Computed values

Compound; System; Method; Remark; Result
polar orthorhombic Hf0.5Zr0.5O2 (space group Pca2_1) with 6.25% of the cations replaced by Gd and 6.25% by Ta; stress-free, one quasi-random Hf14Zr14Gd2Ta2O64 cell, lowest unconstrained path found for polarization reversal in 32 formula units; GGA-PBEsol; "not checked against measurements; its saddle is one of uniform reversal"; ΔEsw (switching barrier) 42.4 meV per formula unit
GaN (wurtzite), Gd content 8.33% of cation sites; (0001) film at -3% biaxial strain, one quasi-random Ga44Gd4N48 cell, lowest unconstrained path found for polarization reversal in 48 formula units; HSE06 on r2SCAN+rVV10 geometries; not checked against measurements; ΔEsw (switching barrier) 97.8 meV per formula unit
Si-doped polar orthorhombic HfO2 (Pca2₁) with Si on 6.25% of cation sites; (111) film at -1% biaxial strain, one quasi-random Hf30Si2O64 cell, uniform polarization reversal with oxygen crossing the cation planes, through Pbcm; r²SCAN; not checked against measurements; "ΔEsw (switching barrier) 199.9 meV per formula unit; end-point energy difference of the switching path (final minus initial) at fixed dopant arrangement -4.7 meV per formula unit; spontaneous polarization Ps (half the switched charge along c) 84.2 μC/cm2"
polar orthorhombic (Pca21) HfO2 with Cd on 3.12% of the cation sites and compensating vacancies on 1.56% of the O sites; stress-free, one quasi-random Hf31CdO63 cell, uniform polarization reversal through the tetragonal structure; GGA-PBEsol; not checked against measurements; "ΔEsw (switching barrier) 65.3 meV per formula unit; end-point energy difference of the switching path (final minus initial) at fixed dopant arrangement 11.1 meV per formula unit; spontaneous polarization Ps (half the switched charge along c) 50.4 μC/cm2"
polar orthorhombic (Pca21) Hf0.5Zr0.5O2 with Be on 6.25% of the cation sites and compensating vacancies on 3.12% of the O sites; stress-free, one quasi-random Hf15Zr15Be2O62 cell, lowest unconstrained path found for polarization reversal in 32 formula units; r2SCAN+rVV10; "not checked against measurements; the saddle is unconfirmed; may be too low"; ΔEsw (switching barrier) 89.5 meV per formula unit
Pca2₁ ZrO2 with 6.25% Gd on cation sites, compensated by vacancies on 1.56% of O sites; (001) film at -2% biaxial strain, one quasi-random Zr30Gd2O63 cell, uniform polarization reversal through the tetragonal structure; HSE06 on r2SCAN+rVV10 geometries; not checked against measurements; ΔEsw (switching barrier) 29.1 meV per formula unit
wurtzite AlN with Sc on 25% of the cation sites, with the dopants confined to every second basal plane; stress-free, Al36Sc12N48 cell, lowest unconstrained path found for polarization reversal in 48 formula units; HSE06 on r2SCAN+rVV10 geometries; not checked against measurements; ΔEsw (switching barrier) 73.5 meV per formula unit
wurtzite AlN co-doped with Zn (12.5% of cation sites) and Ti (12.5% of cation sites); stress-free, one quasi-random Al36Zn6Ti6N48 cell, uniform polarization reversal through the layered hexagonal structure; LDA; not checked against measurements; "ΔEsw (switching barrier) 124.8 meV per formula unit; end-point energy difference of the switching path (final minus initial) at fixed dopant arrangement -4.2 meV per formula unit; spontaneous polarization Ps (half the switched charge along c) 130.2 μC/cm2"
AlN (wurtzite), Er content 8.33% of cation sites; stress-free, one quasi-random Al44Er4N48 cell, lowest unconstrained path found for polarization reversal in 48 formula units; HSE06 on r2SCAN+rVV10 geometries; not checked against measurements; ΔEsw (switching barrier) 70.8 meV per formula unit
wurtzite GaN with Be on 12.5% of the cation sites and compensating vacancies on 4.17% of the N sites; stress-free, one quasi-random Ga42Be6N46 cell, uniform polarization reversal through the layered hexagonal structure; GGA-PBEsol; not checked against measurements; "ΔEsw (switching barrier) 428.0 meV per formula unit; end-point energy difference of the switching path (final minus initial) at fixed dopant arrangement 25.7 meV per formula unit; spontaneous polarization Ps (half the switched charge along c) 128.8 μC/cm2"
Ce-doped polar orthorhombic (Pca2_1) HfO2 with Ce on 12.5% of cation sites, the dopants filling adjacent cation planes normal to the polar phase's c axis in turn; stress-free, Hf28Ce4O64 cell, uniform polarization reversal with the polar and spacer layers swapping roles; r²SCAN; "not checked against measurements; another path to the same state is lower"; ΔEsw (switching barrier) 44.9 meV per formula unit
ZrO2 in the polar orthorhombic Pca2_1 phase; (001) film at -1% biaxial strain, lowest unconstrained path found for polarization reversal in 32 formula units; r2SCAN+rVV10; not checked against measurements; ΔEsw (switching barrier) 30.9 meV per formula unit
polar orthorhombic ZrO2 (space group Pca2_1) with 6.25% of the cations replaced by Ga and 6.25% by Ta; stress-free, one quasi-random Zr28Ga2Ta2O64 cell, uniform polarization reversal through the tetragonal structure; LDA; not checked against measurements; "ΔEsw (switching barrier) 24.8 meV per formula unit; end-point energy difference of the switching path (final minus initial) at fixed dopant arrangement 2.4 meV per formula unit; spontaneous polarization Ps (half the switched charge along c) 52.4 μC/cm2"
ZnO (wurtzite), Be content 41.7% of cation sites; stress-free, one quasi-random Zn28Be20O48 cell, uniform polarization reversal through the layered hexagonal structure; r²SCAN; not checked against measurements; "ΔEsw (switching barrier) 215.7 meV per formula unit; end-point energy difference of the switching path (final minus initial) at fixed dopant arrangement 1.0 meV per formula unit; spontaneous polarization Ps (half the switched charge along c) 99.0 μC/cm2"
wurtzite AlN with O on 12.5% of the anion sites and compensating vacancies on 4.17% of the cation sites; stress-free, Al46N42O6 cell, lowest unconstrained path found for polarization reversal in 48 formula units; LDA; not checked against measurements; ΔEsw (switching barrier) 80.1 meV per formula unit
wurtzite Al0.75Sc0.25N with Y on 8.33% of the cation sites; (0001) film at -2% biaxial strain, one quasi-random Al32Sc12Y4N48 cell, uniform polarization reversal through the layered hexagonal structure; HSE06 on r2SCAN+rVV10 geometries; not checked against measurements; ΔEsw (switching barrier) 412.7 meV per formula unit
Al–Y co-doped polar o-phase Hf0.5Zr0.5O2 (Pca2_1) with Al on 3.12% and Y on 3.12% of cation sites, compensated by vacancies on 1.56% of O sites; stress-free, one quasi-random Hf15Zr15AlYO63 cell, uniform polarization reversal with oxygen crossing the cation planes, through Pbcm; r2SCAN+rVV10; not checked against measurements; "ΔEsw (switching barrier) 134.4 meV per formula unit; end-point energy difference of the switching path (final minus initial) at fixed dopant arrangement 0.3 meV per formula unit; spontaneous polarization Ps (half the switched charge along c) 70.3 μC/cm2"
polar orthorhombic (Pca21) Hf0.5Zr0.5O2 with Gd on 6.25% of the cation sites and compensating vacancies on 1.56% of the O sites; (001) film at +1% biaxial strain, one quasi-random Hf15Zr15Gd2O63 cell, lowest unconstrained path found for polarization reversal in 32 formula units; r2SCAN+rVV10; "not checked against measurements; the saddle is unconfirmed"; ΔEsw (switching barrier) 28.6 meV per formula unit
Ta,N-codoped polar orthorhombic Hf0.5Zr0.5O2 (Pca2₁) with Ta on 6.25% of cation sites and N on 3.12% of anion sites; stress-free, one quasi-random Hf15Zr15Ta2O62N2 cell, uniform polarization reversal through the tetragonal structure; r²SCAN; not checked against measurements; "ΔEsw (switching barrier) 58.6 meV per formula unit; end-point energy difference of the switching path (final minus initial) at fixed dopant arrangement -1.2 meV per formula unit; spontaneous polarization Ps (half the switched charge along c) 51.6 μC/cm2"
Al0.83Sc0.17N (wurtzite), Lu content 2.08% of cation sites; stress-free, one quasi-random Al39Sc8LuN48 cell, uniform polarization reversal through the layered hexagonal structure; LDA; not checked against measurements; "ΔEsw (switching barrier) 109.9 meV per formula unit; end-point energy difference of the switching path (final minus initial) at fixed dopant arrangement 1.1 meV per formula unit; spontaneous polarization Ps (half the switched charge along c) 123.1 μC/cm2"
polar orthorhombic (Pca21) HfO2 with Zr on 75% of the cation sites, with the dopants filling adjacent cation planes in turn, normal to the polar phase's c axis; stress-free, Zr24Hf8O64 cell, uniform polarization reversal with oxygen crossing the cation planes, through Pbcm; LDA; not checked against measurements; "ΔEsw (switching barrier) 139.7 meV per formula unit; end-point energy difference of the switching path (final minus initial) at fixed dopant arrangement 0.0 meV per formula unit; spontaneous polarization Ps (half the switched charge along c) 66.4 μC/cm2"
Pca2₁ Hf0.5Zr0.5O2 with 6.25% Ga on cation sites, compensated by vacancies on 1.56% of O sites; (001) film at -2% biaxial strain, one quasi-random Hf15Zr15Ga2O63 cell, uniform polarization reversal with oxygen crossing the cation planes, through Pbcm; GGA-PBEsol; not checked against measurements; "ΔEsw (switching barrier) 121.7 meV per formula unit; end-point energy difference of the switching path (final minus initial) at fixed dopant arrangement 8.2 meV per formula unit; spontaneous polarization Ps (half the switched charge along c) 69.4 μC/cm2"
Ce-doped polar orthorhombic HfO2 (Pca2₁) with Ce on 18.8% of cation sites; stress-free, one quasi-random Hf26Ce6O64 cell, uniform polarization reversal with oxygen crossing the cation planes, through Pbcm; GGA-PBEsol; not checked against measurements; "ΔEsw (switching barrier) 148.3 meV per formula unit; end-point energy difference of the switching path (final minus initial) at fixed dopant arrangement 1.2 meV per formula unit; spontaneous polarization Ps (half the switched charge along c) 73.8 μC/cm2"
Pca2₁ HfO2 with 6.25% Yb on cation sites, compensated by vacancies on 1.56% of O sites; stress-free, one quasi-random Hf30Yb2O63 cell, lowest unconstrained path found for polarization reversal in 32 formula units; r2SCAN+rVV10; not checked against measurements; ΔEsw (switching barrier) 53.0 meV per formula unit